Calculated properties

formula, system, functional, remark, lowest segregation energy relative to the same kind of site in bulk CuAl₂ (negative if bound) [eV]
Cl substituting for Cu at the (211) twin boundary in θ-CuAl2, solute coverage 1.36 atoms/nm², RPBE, not checked against measurements; may include another fault beside the boundary, -0.96